Computed values

InSb, (110) film, approximately 9 Å thick
functional: PBEsol
electron affinity: 3.9 eV

LaIrGe3 in I4mm, #107, neutral Ir on the Ge site (Ir_Ge) (4-fold site), 25-atom host supercell, chemical potentials taken from the elemental phases
functional: PET-MAD-S 1.6 (machine-learned potential)
formation energy: 1.1 eV

In3GaTe4 in I422
functional: PBEsol
volume: 29 Å³/atom

Mg3P2 in P-3m1, #164
functional: r²SCAN
remark: doubtful: it includes the strain energy of another functional's geometry
formation energy: -0.8 eV/atom
measured: Mg3P2 (cubic, Ia-3): formation enthalpy = -466 kJ/mol

alpha-Sr3P2O8 in R-3m, neutral P vacancy, 52-atom cell
functional: PBEsol
calculated gap between filled and empty levels: 0.834 eV

Sc2InN3, (001) film, approximately 10 Å thick, {110} in cubic notation
functional: PW91
calculated band gap: 0.6 eV

Mg2TiGeO6 in R3, #146, neutral Cu at an interstitial site (Cu_i), 40-atom host supercell, chemical potentials taken from the elemental phases
functional: MACE-MPA-0 (machine-learned potential)
formation energy: 3.1 eV

WMoSe4 in Pmmn, #59, sheet, 1-layer slab
functional: PBE+D3(BJ)
cleavage energy: 0.6 J/m2

HfTiO4, (100) film, approximately 12 Å thick, indexed in the ordered unit cell, with Te on the outermost O sites
functional: HSEsol
calculated band gap: 1.2 eV

ZnS in P42/mnm, #136, (001) surface plane, t_film = 3.8 Å
functional: r²SCAN
mean distance to the nearest neighbour: 2.197 Å
distance between the film's outermost nuclei: 2.259 Å
shortest distance between two atoms: 2.197 Å

Pt4GeSi in C2/m, #12, (100) surface plane, t_film = 10.0 Å
functional: PBE
remark: doubtful: it includes the strain energy of another functional's geometry
surface energy: 1.3 J/m2

GeSi2N4 in P21/m, #11, (010) surface plane, t_film = 7.4 Å
functional: r²SCAN
remark: doubtful: it includes the strain energy of another functional's geometry
surface energy: 2.7 J/m2

TiMoAl6 in C2/m, #12
functional: PBE
density of states within about 0.4 eV of the Fermi level: 0.308 states/eV per atom

InGaO2 in R3m, #160, sheet, 2-layer-thick film
functional: LDA
remark: doubtful
electron affinity: 5.7 eV

SiGe in Pmma, #51
functional: PET-OMAD-S (machine-learned potential)
volume: 21 Å³/atom

TiSi in Cmmm, #65, (010) surface plane, t_film = 6.2 Å
functional: PBEsol
density of states within about 0.2 eV of the Fermi level: 0.732 states/eV per atom

HfZrGe2O8 in I-4, #82
functional: SevenNet-0 (machine-learned potential)
shear modulus (Hill average): 79.62 GPa
Young's modulus (Hill average): 211.9 GPa
highest zone-centre vibration of the computed cell: 725.0 cm⁻¹
energy of mixing from HfGeO4 and ZrGeO4 in the I41/a structure: 0.339 meV/atom
Poisson's ratio (Hill average): 0.331
longitudinal speed of sound in a polycrystal: 6.689 km/s

InGaAsP in Pmm2, #25, neutral Ga on the As site (Ga_As) (next to 4 Ga), 24-atom supercell
functional: PBEsol
mean outward shift of the defect site's first shell of neighbours: 0.015 Å
largest shift of a host atom: 0.043 Å

MnAu2 in I4/mmm, (001) surface, 17.4 Å film
functional: optB86b-vdW
remark: doubtful: it includes the strain energy of another functional's geometry
surface energy: 1.6 J/m2

WMo in P21/m, #11, (001) surface plane, t_film = 5.2 Å
functional: AM05
work function: 3.7 eV

chalcopyrite MgSiAs2 in I-42d, #122
functional: PBEsol
elastic constant C44: 41.13 GPa
Poisson's ratio (Hill average): 0.310
longitudinal speed of sound in a polycrystal: 5.223 km/s
transverse speed of sound in a polycrystal: 2.739 km/s
elastic Debye temperature: 319.3 K

KCNS in Pbcm, #57, (010) surface plane, t_film = 6.6 Å
functional: MACE-MPA-0 (machine-learned potential)
surface energy: 0.2 J/m2

CsCl-type FeAl, (110) surface plane, t_film = 4.1 Å
functional: MEAM (force field)
surface energy: 1.5 J/m2

NbWMo2Se8 in P-6m2, #187, neutral Se vacancy (V_Se) (site 3 of 4), 36-atom supercell
functional: GFN1-xTB (tight binding)
density of states within about 0.4 eV of the Fermi level: 0.373 states/eV per atom

BiSbSeTe2, sheet
functional: PBE+D3(BJ)
ionization potential: 5.2 eV

InGa2As2Sb in P3m1, #156, (11-20) surface plane, t_film = 8.4 Å
functional: LDA
electron affinity: 4.1 eV

Mo3InTe3 in P63/m, #176
functional: PBEsol
remark: doubtful
shear modulus (Hill average): 25.97 GPa
Young's modulus (Hill average): 64.80 GPa
elastic constant C11: 49.69 GPa
elastic constant C12: 19.42 GPa
elastic constant C13: 29.02 GPa
elastic constant C33: 207.1 GPa

InAl2GaO6 in R3, #146
functional: MACE-MPA-0+D3(BJ) (machine-learned potential)
volume: 10 Å³/atom

β-Si3N4 in P63/m, #176, neutral Si vacancy (V_Si), supercell of 28 atoms, under silicon-rich conditions
functional: BLYP
remark: doubtful: it includes the strain energy of another functional's geometry
formation energy: 10.8 eV

Na5Cl3I2 in C2/m, #12
functional: PET-OMat-S (machine-learned potential)
bulk modulus: 18 GPa

Zr2CN in P-3m1, neutral Zr vacancy (next to 6 C), 36-atom cell, from the pure elements
functional: SCAN
remark: doubtful: it includes the strain energy of another functional's geometry
formation energy: 8.6 eV

Pt2SSe3 in P3m1, neutral S vacancy, 24-atom cell, from the pure elements
functional: TPSS
remark: doubtful: it includes the strain energy of another functional's geometry
formation energy: 1.5 eV